First-principles data

V- and N-doped o-HfO2 (Pca2₁), V on 6.25% of cation sites and N on 3.12% of anion sites, stress-free, one quasi-random Hf30V2O62N2 cell by r2SCAN+rVV10 (remark: not checked against measurements) => lattice parameter a 5.242 Å, cell parameter b 4.999 Å, c-axis length 5.035 Å